Calculated properties

formula	space group	system	functional	remark	result
a-InGaZnO₄ cooled at a rate of 3 × 10¹² K/s	-	Ga atom (bonded to 4 O; 3.73 Å from the defect) at interstitial H (charge -1; as a hydroxyl; nearest metals Ga at 2.4 Å, Ga at 2.5 Å, Zn at 2.5 Å, Ga at 2.8 Å and In at 2.8 Å)	HSE06 on r²SCAN geometries	such values missed their lab check; a learned potential made the glass; the structure isn't a minimum in HSE06; metals trap two of the electrons, and in HSE06 such forms are almost never as stable as charge +1; includes a lasting rearrangement of the glass	NQCC C_Q for Ga-71 11.0 MHz
Ti₃SiC₂	P6₃/mmc	cobalt diffusion by exchange with a vacancy, substitutional on the Si site, paired with V_Si	r²SCAN	-	Bader atomic charge of cobalt in the transition-state configuration -0.96 e; m_Co at the TS 1.06 μB; relaxation volume at the saddle point 5.0 Å3; shortest Co-Si interatomic distance at the saddle point 2.35 Å; shortest Co-Ti interatomic distance at the saddle point 2.57 Å
amorphous Si3N4 with 4.3 NH2 and 4.3 NH per nm²	-	reaction [C2H3O2]* + Mo(NtBu)2(NMe2)2 → NMe2* + [C2H3O2]Mo(NtBu)2(NMe2) (Mo(NtBu)2(NMe2)2 = bis(tert-butylimido)bis(dimethylamido)molybdenum) at a full inhibitor layer of acetic acid (bound by AcOH + NH2* → C2H3O2* + NH3; 4.3 per nm²), 1.16 nm² cell	rev-vdW-DF2//r²SCAN+rVV10	not checked against measurements; an unconfirmed saddle; crowded by its periodic images; its edge-sharing tetrahedra may be unusually reactive; one patch of a glass that a learned potential made; other bonds change too; the slab has a lower form	ΔE‡ (from the adsorbed state) 2.36 eV
Rh	Fm3̄m	aluminum atoms randomly occupying rhodium lattice sites, N_defects/N_sites = 2.9/100	GGA-PBEsol	-	typical Al–Al NN distance 4.16 Å; typical separation of Al from its nearest Rh neighbour 2.65 Å; typical Rh–Rh NN distance 2.66 Å
Cu(100) with a terrace I coverage of 1.0 nm⁻²	-	etch step *Cu + *I → CuI(g) (the Cu is an adatom, and takes I from the terrace), lateral cell area of 1.01 nm²	rev-vdW-DF2//r²SCAN+rVV10	not checked against measurements; a higher saddle may lie on the way	activation energy 0.18 eV; backward barrier from the adsorbed product state 0.08 eV; overall energy barrier, desorption included (largest energy rise from any state to any later state) 3.06 eV
4H-SiC	-	nearest-neighbor Hᵢ–Cᵢ pair, 4H polytype, charge 0, spin 1/2, about Cs symmetry, nucleus: C with 1 C at 1.40 Å and 2 Si at 1.77 to 1.78 Å, part of the defect and with the most spin	HSE06	-	isotropic ¹³C hyperfine coupling constant 45.7 MHz; axial component b of the carbon-13 hyperfine tensor (A∥ = a + 2b) 55.3 MHz; spin density integrated over the atom's Voronoi cell 0.590 electrons; spin-up minus spin-down s occupation in the atom's PAW sphere 0.016 electrons; site-projected net spin of p character (PAW sphere) 0.301 electrons
Me2AlCl on H-terminated Si(110) (one H per top-layer Si atom)	-	molecular adsorbate, areal density 0.80 nm⁻²	HSE06-D3//r²SCAN+rVV10	not checked against measurements; counts from the monomer, though the vapour can be largely dimers	adsorption energy, defined as E(adsorbate/surface) − E(surface) − E(free adsorbate) -0.61 eV
amorphous In-Ga-Zn-O (In:Ga:Zn = 4:2:3)	-	Zn atom (bonded to 4 O at 1.96 to 2.03 Å), defect-free, melt-quenched sample 5	r²SCAN	such values missed their lab check; a learned potential made the glass	⁶⁷Zn quadrupole coupling C_Q (eQV_zz/h) -12.9 MHz; EFG asymmetry parameter η 0.65